Simulation summary

Calculations on the (001) surface plane of Pd2PtLa2 (Immm) (slab thickness = 8.0 Å) with r2SCAN+rVV10 yield a work function of 2.31 eV.

Calculations on a substitutional Ga impurity at the Si site (GaSi) in PdZrSi (Pnma) (1 in every 8 substituted) with HSE06 yield a substitution energy of 0.92 eV.

With vdW-DF-C09, we obtain for the (110) surface plane of HfSiO4 (I41/amd) (slab thickness = 4.6 Å) an ionization energy of 7.80 eV.

Calculations on the (110) surface plane of AgNbZr2 (P4/mmm) (slab thickness = 9.6 Å) with HSE06 (remark: doubtful: it includes the strain energy of another functional's geometry) yield a surface energy of 1.76 J/m².

With HSE06, we obtain for the (001) surface plane of Ti5C4O (Immm) (slab thickness = 22.8 Å) a density of states within about 0.2 eV of the Fermi level of 0.195 states/eV per atom.

With PBEsol+DMFT, we obtain for the (0001) surface plane of Co3Fe2 (R-3m) (slab thickness = 4.0 Å) a largest lasting moment of a d shell in the paramagnet of 2.390 μB and a largest instantaneous moment of a d shell of 2.664 μB.

With r2SCAN, we obtain for a substitutional In impurity at the Ga site (In_Ga) in GaRhV2 (I4/mmm) (1 in every 8 substituted) a lattice constant a of 4.145 Å, a lattice constant c of 12.67 Å, a mean distance from the doped site to its 14 nearest neighbours of 2.832 Å and a change in volume per atom of 1.466 %.

Calculations on the (001) surface plane of Co6Ti5Sc (Immm) (slab thickness = 6.3 Å) with r2SCAN (remark: doubtful) yield a magnetic moment of 0.12 μB per atom.